DFT results

ωB97M-V/SMD//B3LYP-D4 predicts that Al-O bond breaking by HF2⁻(aq) in Al2O3 modeled as an Al(OH)F(H2O)-OAl(OH)2(H2O) cluster (3 additional explicit water molecules, 1 M etchant, pathway in which the metal first binds the incoming group) (remark: this method missed its lab check; includes the metal's uptake of water; the metal may hold too few waters; forms with a further bridge, which can be much lower, were left out) has a Gibbs energy of the product complex relative to the separated reactants (25 °C) of -80.4 kJ/mol.
ωB97M-V/SMD//B3LYP-D4 gives Al-O bond breaking by HF2⁻(aq) in Al2O3 modeled as an AlCl2(H2O)-OAl(OH)2(H2O) cluster (3 additional explicit water molecules, 1 M etchant, pathway in which the metal first binds the incoming group) (remark: this method missed its lab check; includes the metal's uptake of water; the metal may hold too few waters; forms with a further bridge, which can be much lower, were left out) a Gibbs energy of the product complex relative to the separated reactants (25 °C) of -71.0 kJ/mol.
LC-ωPBE-D3(BJ)/SMD//B3LYP-D4 predicts that Si(GeH3)(OH)F–GeH3 + H2O (aqueous Si–Ge cleavage, SiGe cluster model) (extra explicit H2O: 3, medium: pure water, mechanism: associative) (remark: this method missed its lab check) has a Gibbs energy of the product complex relative to the separated reactants (25 °C) of -82.4 kJ/mol.
ωB97M-V/SMD//B3LYP-D4 gives the aqueous-phase Si–N bond cleavage of Si(OSiH3)3–NHSiH3 (silicon oxynitride cluster) by HF2⁻ in the presence of NH4⁺ (associative mechanism, 3 additional explicit waters, preformed etchant complex at 1 mol/L) (remark: this method missed its lab check) a Gibbs energy of the product complex relative to the separated reactants (25 °C) of -28.8 kJ/mol.
PBE0-D3(BJ)/SMD//B3LYP-D4 predicts that the aqueous cleavage of the Si-N bond of SiCl(OH)2-NHSiH3 (a cluster model of nitride with leftover Cl) by H2PO4⁻ (3 added explicit waters, c(etchant) = 1 mol/L, along the associative path) (remark: this method missed its lab check) has a Gibbs energy of the product complex relative to the separated reactants (25 °C) of -27.7 kJ/mol.
ωB97M-V/SMD//B3LYP-D4 gives the wet-chemical oxidation of the Si-Ge bond in SiGe (SiH2(OH)-GeH3 cluster) by F⁻-containing aqueous H2O2 (+3 explicit H2O, [preassociated etchant] = 1 M, stepwise oxidation) (remark: this method missed its lab check) a Gibbs energy of the product complex relative to the separated reactants (25 °C) of -447.4 kJ/mol.
ωB97M-V/SMD//B3LYP-D4 predicts that the Sn(OH)3–OIn(OH)2(H2O) model cluster of an In-, Ga-, Zn- or Sn-containing oxide (e.g. IGZO, ITO) undergoing Sn–O bond cleavage by OH⁻ in water (reactants plus 3 explicit H2O, etchant conc. 1 M, hydrolysis route) (remark: this method missed its lab check; includes the metal's uptake of water; the metal may hold too few waters; forms with a further bridge, which can be much lower, were left out) has a Gibbs energy of the product complex relative to the separated reactants (25 °C) of -101.1 kJ/mol.
LC-ωPBE-D3(BJ)/SMD//B3LYP-D4 gives H3PO4-mediated hydrolysis of the Si-O bond in the Si(CH2NH2)(OH)2-OSiH3 cluster (low-k film or silane monolayer model) in aqueous solution (3 added explicit waters, c(etchant) = 1 mol/L, along the associative path) (remark: this method missed its lab check) a Gibbs energy of the product complex relative to the separated reactants (25 °C) of -14.5 kJ/mol.